r2SCAN+rVV10 gives a 2D slab of BiLaO2I2 [#99] (1 layer) (remark: doubtful) an IP of 6.7 eV.

vdW-DF-C09 predicts that the (10-10) surface of BaZnO2 [P3121] (6.8 Å film) has an IP of 3.6 eV.

PBEsol+D3(BJ) gives a 2D slab of ordered Mg0.5Zn0.5Br2 [#12] (1 layer) an IP of 7.1 eV.

DFT-PBE predicts that a (100)-oriented ordered InP0.6As0.4 surface [#119] (8.6 Å film) has an IP of 5.0 eV.

PBE+D3(BJ) gives a 2D slab of ordered In0.5Ga0.5S [#164] (3 layers) (remark: doubtful) an IP of 5.8 eV.

DFT (r2SCAN) predicts that the (110) facet of cubic diamond (C) (3.8 Å film, hydrogen-capped) has an IP of 3.9 eV.

PW91 predicts that a (100)-oriented LaSi2TaO8 surface [#119] (3.4 Å film) has an IP of 6.6 eV.

DFT-PBEsol gives a (11-20)-oriented AlAuLi2As2 surface [#160] (6.4 Å film) an IP of 4.2 eV.